r2SCAN+rVV10 gives the RuCo2Ag (11-20) surface (P3m1) (5.3 Å thick) (remark: doubtful: it includes the strain energy of another functional's geometry) a surface energy γ of 2.17 J m-2.

DFT-PBEsol gives the Ti2Pt3Zn2 (10-11) surface (R-3m) (11.2 Å thick) a surface energy γ of 1.95 J m-2.

DFT-r2SCAN gives the Ce3Rh2 (0001) surface (R-3) (10.6 Å thick) (remark: doubtful: it includes the strain energy of another functional's geometry) a surface energy γ of 0.92 J m-2.

DFT-PBEsol gives the Y2PtAs2 (10-10) surface (P6_3mc) (14.7 Å thick) a surface energy γ of 1.48 J m-2.